Formula, Symmetry, System, Functional, Strain energy [meV per atom], avg. in-plane stress (+ = tension) [GPa]
ordered MgS0.8Te0.2, "I-4m2, tetragonal", +0.75% biaxial strain in the (001) plane, mBEEF, 0.467, 0.414
ordered BeSe0.5Te0.5, "I-42d, tetragonal", +0.75% biaxial strain in the (100) plane, GFN1-xTB (tight binding), 1.036, 1.135